Simulation summary

Q: What does r²SCAN + SOC give for ZrTiCo₂ (P4/mmm, No. 123)?
A: The orbital moments (spins along c, Zr) is -0.010 μB, the orbital moments (spins along a, Zr) is -0.007 μB and the orbital moments (spins along a, Ti) is -0.016 μB.

Task: estimate the r²SCAN + SOC result for Sr2Pb2CuFeO6 (Pnc2).
Answer: orbital moments (spins along a, Fe) 0.018 μB and orbital moments (spins along c, Fe) 0.018 μB

Task: estimate the r²SCAN + SOC result for TiNb₂Sn (P4₂/mmc, No. 131).
Answer: orbital moments (spins along c, Ti) -0.022 μB and orbital moments (spins along a, Ti) -0.023 μB

Task: estimate the r²SCAN + SOC result for VSeI (I-4m2, No. 119).
Answer: orbital moments (spins along c, V) 0.003 μB, orbital moments (spins along c, Se) 0.008 μB, orbital moments (spins along c, I) 0.010 μB and orbital moments (spins along a, Se) 0.009 μB